Calculated properties

Mg3SSe2 in I-4m2 by revPBE+D3(BJ) → isotropic shear modulus μ (Hill approximation) 13.67 GPa, aggregate Young's modulus Y (VRH) 37.70 GPa, elastic modulus C11 77.14 GPa, elastic modulus C12 32.87 GPa, elastic modulus C13 47.09 GPa
ordered Hf0.25Ti0.75Si in P2_1/m by MACE-MPA-0 (machine-learned potential) → volume per atom 15.4 Å^3/atom